When Nb on Dy's site in Dy2O3 (space group Ia-3) (on the 8a site with 6 O neighbours at a mean 2.28 Å) is calculated with HSE06, the shortest Nb–O separation, defect charge +2 is 2.01 Å, the off-centre displacement of the Nb atom at charge +2 is 0.00 Å, the shortest Nb–O separation, defect charge +1 is 2.08 Å, the off-centre displacement of the Nb atom at charge +1 is 0.00 Å, the shortest Nb–O separation, defect charge 0 is 2.16 Å and the off-centre displacement of the Nb atom at charge 0 is 0.00 Å.
We ran HSE06 on Nb<sub>Ti</sub> in rhombohedral BaTiO<sub>3</sub> (space group No. 160) and found that its shortest Nb–O separation, defect charge +1 is 1.91 Å, its off-centre displacement of the Nb atom at charge +1 is 0.11 Å, its shortest Nb–O separation, defect charge 0 is 1.92 Å and its off-centre displacement of the Nb atom at charge 0 is 0.12 Å.